At the PBEsol level, LaCo₂As₂ in I4/mmm, tetragonal shows a weighted surface energy γ̄ (Wulff shape) of 1.01 J m-2, a relative area of the most exposed facet family in the Wulff construction of 71 %, a flatness of the Wulff polyhedron of 1.499, an elongation of the equilibrium morphology of 1, a sphericity Ψ of the equilibrium particle shape of 0.88 and a formation energy of a 5 nm nanoparticle of -0.655 eV per atom.

At the r²SCAN level, HfTi5C3 in C2/m shows a weighted surface energy γ̄ (Wulff shape) of 2.155 J m-2, a flatness of the Wulff polyhedron of 1.01, an elongation of the equilibrium morphology of 1, a sphericity Ψ of the equilibrium particle shape of 0.87 and a formation energy of a 5 nm nanoparticle of -0.482 eV per atom.

At the r²SCAN level, SrCeO3 in Pnma shows a weighted surface energy γ̄ (Wulff shape) of 0.94 J m-2, a relative area of the most exposed facet family in the Wulff construction of 51 %, a flatness of the Wulff polyhedron of 1.04, an elongation of the equilibrium morphology of 1.003, a sphericity Ψ of the equilibrium particle shape of 0.94 and a formation energy of a 5 nm nanoparticle of -3.309 eV per atom.

At the r²SCAN level, Zr3ZnC in Pm-3m shows a weighted surface energy γ̄ (Wulff shape) of 1.90 J m-2, a relative area of the most exposed facet family in the Wulff construction of 60 %, a flatness of the Wulff polyhedron of 1, an elongation of the equilibrium morphology of 1, a sphericity Ψ of the equilibrium particle shape of 0.93 and a formation energy of a 5 nm nanoparticle of -0.213 eV per atom.

According to r²SCAN, Zr₂Cu₂Ga₃ in I4/mmm, tetragonal has a weighted surface energy γ̄ (Wulff shape) of 1.174 J m-2, a relative area of the most exposed facet family in the Wulff construction of 25 %, a flatness of the Wulff polyhedron of 1.18, an elongation of the equilibrium morphology of 1, a sphericity Ψ of the equilibrium particle shape of 0.92 and a formation energy of a 5 nm nanoparticle of -0.072 eV per atom.

According to r²SCAN, ScHf2Sn in Cmcm has a weighted surface energy γ̄ (Wulff shape) of 1.49 J m-2, a flatness of the Wulff polyhedron of 1.15, an elongation of the equilibrium morphology of 1.05, a sphericity Ψ of the equilibrium particle shape of 0.93 and a formation energy of a 5 nm nanoparticle of -0.044 eV per atom.

At the r²SCAN+rVV10 level, Ta₂Nb₅ in I4/mmm, tetragonal shows a weighted surface energy γ̄ (Wulff shape) of 2.69 J m-2, a flatness of the Wulff polyhedron of 1, an elongation of the equilibrium morphology of 1.01, a sphericity Ψ of the equilibrium particle shape of 0.96 and a formation energy of a 5 nm nanoparticle of 0.374 eV per atom.

At the r²SCAN+rVV10 level, CuNiS₂ in R3m, rhombohedral (remark: with most of the surface rearranged) shows a weighted surface energy γ̄ (Wulff shape) of 0.71 J m-2, a relative area of the most exposed facet family in the Wulff construction of 58 %, a flatness of the Wulff polyhedron of 1, an elongation of the equilibrium morphology of 1.16, a sphericity Ψ of the equilibrium particle shape of 0.92 and a formation energy of a 5 nm nanoparticle of -0.277 eV per atom.

At the r²SCAN+rVV10 level, zinc-blende magnesium telluride shows a weighted surface energy γ̄ (Wulff shape) of 0.47 J m-2, a relative area of the most exposed facet family in the Wulff construction of 99 %, a flatness of the Wulff polyhedron of 1, an elongation of the equilibrium morphology of 1, a sphericity Ψ of the equilibrium particle shape of 0.91 and a formation energy of a 5 nm nanoparticle of -0.899 eV per atom.

According to r²SCAN, Fe5Ni2 in C2/m has a weighted surface energy γ̄ (Wulff shape) of 2.375 J m-2, a flatness of the Wulff polyhedron of 1.01, an elongation of the equilibrium morphology of 1.01, a sphericity Ψ of the equilibrium particle shape of 0.96 and a formation energy of a 5 nm nanoparticle of 0.190 eV per atom.

At the r²SCAN level, Fe₈Al₂Si in R3̄m, rhombohedral shows a weighted surface energy γ̄ (Wulff shape) of 2.20 J m-2, a flatness of the Wulff polyhedron of 1, an elongation of the equilibrium morphology of 1.01, a sphericity Ψ of the equilibrium particle shape of 0.96 and a formation energy of a 5 nm nanoparticle of 0.008 eV per atom.

According to r²SCAN, Mn4Fe2Ga3 in I4/mmm has a weighted surface energy γ̄ (Wulff shape) of 1.37 J m-2, a flatness of the Wulff polyhedron of 1.09, an elongation of the equilibrium morphology of 1 and a formation energy of a 5 nm nanoparticle of 0.045 eV per atom.

At the r²SCAN+rVV10 level, YScIn in P6₃/mmc, hexagonal shows a weighted surface energy γ̄ (Wulff shape) of 1.25 J m-2, a flatness of the Wulff polyhedron of 1, an elongation of the equilibrium morphology of 1.18, a sphericity Ψ of the equilibrium particle shape of 0.93 and a formation energy of a 5 nm nanoparticle of -0.216 eV per atom.

According to r²SCAN, Sc₄Bi₃Se in R3̄m, rhombohedral has a weighted surface energy γ̄ (Wulff shape) of 0.49 J m-2, a relative area of the most exposed facet family in the Wulff construction of 97 %, a flatness of the Wulff polyhedron of 1, an elongation of the equilibrium morphology of 1, a sphericity Ψ of the equilibrium particle shape of 0.81 and a formation energy of a 5 nm nanoparticle of -0.943 eV per atom.

At the r²SCAN level, Ti₆Al₂C in P3̄m1, trigonal shows a weighted surface energy γ̄ (Wulff shape) of 2.00 J m-2, a relative area of the most exposed facet family in the Wulff construction of 32 %, a flatness of the Wulff polyhedron of 1, an elongation of the equilibrium morphology of 1.06, a sphericity Ψ of the equilibrium particle shape of 0.94 and a formation energy of a 5 nm nanoparticle of -0.230 eV per atom.

According to r²SCAN+rVV10, MgCd₃Se₄ in I4̄2m, tetragonal (face: (0 0 1)) has a weighted surface energy γ̄ (Wulff shape) of 0.52 J m-2, a relative area of the most exposed facet family in the Wulff construction of 63 %, a flatness of the Wulff polyhedron of 1.02, an elongation of the equilibrium morphology of 1, a sphericity Ψ of the equilibrium particle shape of 0.91 and a formation energy of a 5 nm nanoparticle of -0.787 eV per atom.

At the r²SCAN+rVV10 level, HfGe₂O₆ in P4₂/mnm, tetragonal shows a weighted surface energy γ̄ (Wulff shape) of 0.98 J m-2, a relative area of the most exposed facet family in the Wulff construction of 89 %, a flatness of the Wulff polyhedron of 1, an elongation of the equilibrium morphology of 1.2, a sphericity Ψ of the equilibrium particle shape of 0.878 and a formation energy of a 5 nm nanoparticle of -2.374 eV per atom.

At the r²SCAN level, NbW₄ in R3̄m, rhombohedral shows a weighted surface energy γ̄ (Wulff shape) of 3.43 J m-2, a relative area of the most exposed facet family in the Wulff construction of 29.2 %, a flatness of the Wulff polyhedron of 1, an elongation of the equilibrium morphology of 1, a sphericity Ψ of the equilibrium particle shape of 0.96 and a formation energy of a 5 nm nanoparticle of 0.383 eV per atom.

At the r²SCAN level, ScHf4N6 in C2/m shows a weighted surface energy γ̄ (Wulff shape) of 1.46 J m-2, a relative area of the most exposed facet family in the Wulff construction of 62 %, a flatness of the Wulff polyhedron of 1.041, an elongation of the equilibrium morphology of 1.02, a sphericity Ψ of the equilibrium particle shape of 0.83 and a formation energy of a 5 nm nanoparticle of -1.771 eV per atom.

According to r²SCAN, La2BiTe in R-3m has a weighted surface energy γ̄ (Wulff shape) of 0.49 J m-2, a relative area of the most exposed facet family in the Wulff construction of 100 %, a flatness of the Wulff polyhedron of 1.01, an elongation of the equilibrium morphology of 1, a sphericity Ψ of the equilibrium particle shape of 0.81 and a formation energy of a 5 nm nanoparticle of -1.432 eV per atom.

According to PBEsol, Zr10Al3Sb3 in P-62m has a weighted surface energy γ̄ (Wulff shape) of 1.76 J m-2, a relative area of the most exposed facet family in the Wulff construction of 33 %, a flatness of the Wulff polyhedron of 1.08, an elongation of the equilibrium morphology of 1, a sphericity Ψ of the equilibrium particle shape of 0.97 and a formation energy of a 5 nm nanoparticle of -0.326 eV per atom.

At the r²SCAN level, YSc₂Si₄ in Cmcm, orthorhombic shows a weighted surface energy γ̄ (Wulff shape) of 1.16 J m-2, a relative area of the most exposed facet family in the Wulff construction of 26 %, a flatness of the Wulff polyhedron of 1.01, an elongation of the equilibrium morphology of 1.04, a sphericity Ψ of the equilibrium particle shape of 0.94 and a formation energy of a 5 nm nanoparticle of -0.527 eV per atom.

According to r²SCAN, Fe₁₃Ir₃ in Pm3̄m, cubic has a weighted surface energy γ̄ (Wulff shape) of 2.617 J m-2, a flatness of the Wulff polyhedron of 1, an elongation of the equilibrium morphology of 1, a sphericity Ψ of the equilibrium particle shape of 0.98 and a formation energy of a 5 nm nanoparticle of 0.119 eV per atom.

According to r²SCAN, FeGaAl in P4/nmm, tetragonal has a weighted surface energy γ̄ (Wulff shape) of 1.38 J m-2, a relative area of the most exposed facet family in the Wulff construction of 46 %, a flatness of the Wulff polyhedron of 1.14, an elongation of the equilibrium morphology of 1 and a formation energy of a 5 nm nanoparticle of 0.052 eV per atom.